Compound  Space group  Theory  Result
TiMn₂Pt₃Sn₃  Imm2  r²SCAN+rVV10  density 10.30 g/cm³; energy above competing phases 18 meV/atom; cohesive energy 5.16 eV/atom; states at Fermi level 0.49 per eV per atom
Li₄NH  I4₁/a  DFT-PBE  density 1.22 g/cm³; energy above competing phases -1 meV/atom; cohesive energy 2.72 eV/atom
CsTa₃O₆(SeO₃)₂  P3̄m1  DFT-HSE06  energy of formation -2.2 eV/atom
Nb₄Al  I4/mmm  DFT-r2SCAN  shear modulus 45 GPa; Young's modulus 123 GPa
PbCdF₆  R3̄  DFT-r2SCAN  energy of formation -2.2 eV/atom
Tl₂ZnSiTe₄  I4̄2m  r²SCAN+rVV10  bulk modulus 29 GPa
zinc-blende CdTe  F4̄3m  a fit to the RPA's screening (on r²SCAN's bands)  inverse range of the screening 1.14 Å⁻¹
Sc₃Al(BO₃)₄  R32  DFT-PBE  density 3.31 g/cm³; energy above competing phases 113 meV/atom; cohesive energy 6.74 eV/atom
RbGaSb₂  P4₂/ncm  r²SCAN+rVV10  net moment 0.0 μB/atom
RhPSe  P2₁3  DFT-r2SCAN  net moment 0.0 μB/atom
LiTaS₃  Cm  DFT-r2SCAN  density 4.64 g/cm³; energy above competing phases -6 meV/atom; cohesive energy 4.90 eV/atom
K₂NaInBr₄  P4/mmm  DFT-HSE06  calculated least direct gap 2.36 eV
Rb₅Cd₂Tl₁₁  Amm2  r²SCAN+rVV10  volume 35 Å³/atom
UOsIrBe₂  P4/nmm  DFT-r2SCAN  density 14.61 g/cm³; energy above competing phases 85 meV/atom; cohesive energy 6.04 eV/atom; states at Fermi level 0.81 per eV per atom
URe₂Si₂  I4/mmm  DFT-r2SCAN  energy of formation -0.4 eV/atom
Sr₂TiRuO₆  P4/mbm  DFT-r2SCAN  volume 12 Å³/atom